Computed values

With optB88-vdW//rev-vdW-DF2, we obtain for the reaction Ir(EtCp)(cod)* → Ir(cod)* + (EtCp)* on Ir(211) precovered with 7.7 NH per nm² (1.82 nm² cell, cod: 1,5-cyclooctadiene) (remark: the same calculation in rev-vdW-DF2 missed its lab check on clean surfaces' barriers; an adsorbed state may be short-lived; the saddle has no imaginary mode on a rigid slab; DFT didn't follow the whole path) an activation barrier from the adsorbed reactant of 1.13 eV.

Calculations on the reaction Rh(C2H4)2(Cp)* → Rh(C2H4)2* + (Cp)* on Rh(111) precovered with 7.6 CO per nm² (1.57 nm² of surface per periodic cell) with optB88-vdW//rev-vdW-DF2 (remark: the same calculation in rev-vdW-DF2 missed its lab check on clean surfaces' barriers; DFT didn't follow the whole path) yield an activation barrier from the adsorbed reactant of 0.61 eV.

Calculations on bond scission in HCOOH* to give HCO* and OH* on Mo(110) with a pre-existing CO adlayer of density 10.7 nm⁻² (1.12 nm² of surface per periodic cell) with r2SCAN+rVV10//rev-vdW-DF2 (remark: the same calculation in rev-vdW-DF2 missed its lab check on clean surfaces' barriers; the barrier may be too high, as the path starts above the reactants' lowest state) yield an activation barrier from the adsorbed reactant of 0.76 eV, a reverse activation barrier from the separately adsorbed products of 2.06 eV and an energy of the transition state less that on the clean surface, both relative to the gas of 1.41 eV.

Calculations on HCHO(ads) → CH2(ads) + O(ads) on Me-amd-precovered (3.1 nm⁻²) Ru(0001) (1.59 nm² cell, Me-amd: N,N'-dimethylacetamidinate) with RPBE//rev-vdW-DF2 yield an activation barrier from the adsorbed reactant of 1.09 eV and a reverse activation barrier from the separately adsorbed products of 2.15 eV.